Calculated properties

With DFT-r2SCAN, we obtain for an O atom (bonded to 2 Ga and 1 Zn; 2.78 Å from the defect) at interstitial H (charge -1; as a hydroxyl; nearest metals Ga at 2.3 Å, Zn at 2.4 Å, Ga at 2.5 Å, Ga at 2.5 Å and Zn at 2.7 Å) in gallium zinc oxide (amorphous, 2 Ga per 1 Zn) (remark: such values missed their lab check; a learned potential made the glass; metals trap two of the electrons; includes a lasting rearrangement of the glass) an electric quadrupole coupling constant C_Q of the O-17 nucleus of 5.01 MHz and a ηQ of 0.53.
Calculations on an O atom (bonded to 3 In and 1 Zn; 3.56 Å from the defect) at an O vacancy (charge +2; the missing O was bonded to 4 In; nearest metals In at 2.4 Å, In at 2.4 Å, In at 2.7 Å, In at 2.9 Å and Zn at 3.6 Å) in amorphous In-Zn oxide (In:Zn = 2:1) with LAK on r2SCAN geometries (remark: such values missed their lab check; a learned potential made the glass) yield an electric quadrupole coupling constant C_Q of the O-17 nucleus of 2.77 MHz.